First-principles data

crystal, symmetry, system, method, remark, E_f [eV]
9R Li, -, "neutral Vac_Li center (site 2 of 2), 48-atom supercell, elemental reference states", LAK, doubtful: it includes the strain energy of another functional's geometry, 0.67
alpha-WC, -, "neutral B_i center, -1.5% biaxial (0001) strain, 36-atom supercell, elemental reference states", GGA-PBEsol, -, 1.48
CoNi2Si6, #164, "neutral Vac_Ni center, 36-atom supercell, elemental reference states", PET-OMat-S (machine-learned potential), -, 2.50
WMoTe4, #187, "neutral Vac_Te center (next to 3 W), 24-atom supercell, elemental reference states", rev-vdW-DF2, -, 2.83
SnSi3O8, #12, "neutral Vac_Si center (site 2 of 2), 48-atom supercell, elemental reference states", GGA-PBEsol, -, 13.95
CdHgZn4Te6, #156, "neutral Hg_Te center (site 1 of 6), 36-atom supercell, elemental reference states", PET-OMat-S (machine-learned potential), -, 2.60
ZnS, #8, "neutral Vac_S center (site 5 of 5), 30-atom cell, S-rich growth conditions", LDA, doubtful: it includes the strain energy of another functional's geometry, 4.32
Pd2Si, P31m, "neutral Si vacancy (site 2 of 2), 27-atom cell, Pd-rich", PET-OMat-S (machine-learned potential), -, 0.27